Computed values

r²SCAN+rVV10//rev-vdW-DF2 predicts that MoOCl₄ on Mo(110) with 10.7 preadsorbed CO per nm² (cell cross-section 1.12 nm^2) (remark: a rough estimate, and no saddle; the path's top lies elsewhere) has an energy barrier for the molecule to penetrate the adlayer, relative to the gas phase of 0.32 eV. rev-vdW-DF2 predicts that Al(CH3)2Cl adsorbed on Al-terminated RuAl(100) precovered with 6.5 CH3 per nm² (1.07 nm² cell) (remark: a rough estimate, and no saddle) has an energy barrier for the molecule to penetrate the adlayer, relative to the gas phase of 0.30 eV. rev-vdW-DF2 predicts that H₂ adsorbed on the Ir(111) surface precovered with 7.8 × 10^14 Cl atoms/cm² (cell cross-section 1.03 nm^2) (remark: the search may have missed a lower arrangement of the layer; a rough estimate, and no saddle) has an energy barrier for the molecule to penetrate the adlayer, relative to the gas phase of 0.23 eV. optB88-vdW//rev-vdW-DF2 gives SiH₃CH₃ coadsorbed with a pre-existing acetylacetonate adlayer (1.9 acac per nm²) on a Ni/Si-terminated NiSi(111) slab (1.54 nm² cell, acac: acetylacetonate) (remark: a rough estimate, and no saddle; the path's top lies elsewhere) an energy barrier for the molecule to penetrate the adlayer, relative to the gas phase of 0.39 eV.